First-principles data

compound	case	method	remark	minimum Hf–O bond length [Å]	maximum bond distance r_max(Hf–O) [Å]	r(Hf_surf–N_ads) [Å]
amorphous HfO2 with 6.7 OH per nm²	surface Hf atom (bonded to 6 O, and to N of the adsorbate; 3.3 Å below the adsorbate-free surface's top heavy atom) beside intact adsorbed 1,2,4-triazole, coverage 0.84 per nm²	r²SCAN+rVV10	one small patch, and a learned potential made the glass	2.01	2.28	2.46